formula  space group  system  functional  remark  E_form [eV]
NbRhAu  I4mm  neutral Nb vacancy, 27-atom cell, from the pure elements  r2SCAN+SOC  doubtful: it includes the strain energy of another functional's geometry  2.32
MgZrPdCu  F-43m  neutral Pd-on-Mg antisite (Pd_{Mg}), 32 atoms per supercell, pure elements as reference  r2SCAN+SOC  doubtful: it includes the strain energy of another functional's geometry  0.08
Pt2Ni2Cu2Al9  P-3m1  neutral Al monovacancy (V_{Al}) (next to 6 Al, 4 Cu and 1 Pt), 45 atoms per supercell, pure elements as reference  rev-vdW-DF2  doubtful: it includes the strain energy of another functional's geometry  1.46
Ti2Ir2Co2ZnAl  P-4m2  neutral Zn-on-Al antisite (Zn_{Al}), 32 atoms per supercell, pure elements as reference  DFT-PBEsol  -  1.12
Ta3Nb5P8  Cm  neutral Nb monovacancy (V_{Nb}) (site 2 of 5), 32 atoms per supercell, pure elements as reference  DFT-HSE06  doubtful: it includes the strain energy of another functional's geometry  5.26
Nb2Mn3Ir  P63/mmc  neutral Mn-on-Nb antisite, 36-atom cell, from the pure elements  MACE-MPA-0+D3(BJ) (machine-learned potential)  -  1.05
Mg2HfSnO6  R3  neutral Sn-on-Hf antisite, 40-atom cell, from the pure elements  r2SCAN+D3(BJ)-ATM  -  5.54
CrV2WN4  P-6m2  neutral W-on-Cr antisite (W_{Cr}), 32 atoms per supercell, pure elements as reference  r2SCAN+rVV10  -  0.08
Pt7Cu4  P-1  neutral Pt monovacancy (V_{Pt}) (site 2 of 4), supercell size: 33 atoms, chemical potential limit: Cu-rich  DFT-PBEsol  -  1.24
Ag3AsO4  P-1  neutral interstitial As (As_{i}), 32 atoms per supercell, pure elements as reference  AM05  doubtful: it includes the strain energy of another functional's geometry  1.54
CaIr4Zn8  I4/mmm  neutral Zn monovacancy (V_{Zn}) (next to 1 Ca, 4 Ir and 5 Zn), 26 atoms per supercell, pure elements as reference  r2SCAN+SOC  doubtful: it includes the strain energy of another functional's geometry  1.11
HfZr2SnSe8  P-3m1  neutral Sn-on-Hf antisite (Sn_{Hf}), 48 atoms per supercell, pure elements as reference  DFT-r2SCAN  doubtful: it includes the strain energy of another functional's geometry  3.86
Al5Ge  Cmmm  neutral Ge-on-Al antisite (Ge_{Al}) (site 1 of 3), supercell size: 36 atoms, chemical potential limit: Al-rich  optB86b-vdW  doubtful: it includes the strain energy of another functional's geometry  -0.03
Ru3CoAl4  P4/mmm  neutral Ru monovacancy (V_{Ru}) (8-fold site), 32 atoms per supercell, pure elements as reference  optB88-vdW  doubtful: it includes the strain energy of another functional's geometry  1.04
Fr4ZnP2  R-3m  neutral P-on-Zn antisite (P_{Zn}), 28 atoms per supercell, pure elements as reference  r2SCAN+D3(BJ)  doubtful: it includes the strain energy of another functional's geometry  1.43
TaW5  C2/m  neutral Ta-on-W antisite (Ta_{W}) (site 1 of 3), supercell size: 36 atoms, chemical potential limit: Ta-rich  PET-MAD-S 1.6 (machine-learned potential)  -  -0.30
BaSrW2O8  I-4m2  neutral O monovacancy (V_{O}) (site 1 of 2), 36 atoms per supercell, pure elements as reference  SCAN+rVV10  doubtful: it includes the strain energy of another functional's geometry  5.53
Cu6ZnAl  P-6m2  neutral Zn-on-Cu antisite (Zn_{Cu}) (site 2 of 2), 24 atoms per supercell, pure elements as reference  DFT-PBEsol  -  0.06
Rb3PoH  R-3m  neutral H monovacancy (V_{H}), 35 atoms per supercell, pure elements as reference  DFT-PBEsol  -  1.05
Pt7Ag5  Pmm2  neutral Pt-on-Ag antisite (Pt_{Ag}) (next to 5 Ag and 7 Pt), supercell size: 36 atoms, chemical potential limit: Pt-rich  vdW-DF  doubtful: it includes the strain energy of another functional's geometry  0.10
LaPo  Fm-3m  neutral Po monovacancy (V_{Po}), supercell size: 32 atoms, chemical potential limit: Po-rich  DFT-r2SCAN  -  3.81
PbSn2Te3  Immm  neutral Pb-on-Sn antisite (Pb_{Sn}), 30 atoms per supercell, pure elements as reference  PET-OMat-S (machine-learned potential)  -  -0.23
VCo7  P-6m2  neutral V-on-Co antisite (site 2 of 3), 24-atom cell, V-rich  DFT-r2SCAN  doubtful  0.52
SrCuCrS3  P2_1/m  neutral Sr monovacancy (V_{Sr}), 24 atoms per supercell, pure elements as reference  SOGGA  doubtful: it includes the strain energy of another functional's geometry  4.48